{"compound": "rhombohedral In2Au4CaSr", "space_group": "R-3m", "method": "DFT-r2SCAN", "wavelength (dip in reflectance) [nm]": 410, "reflectance (dip in reflectance) [%]": 31}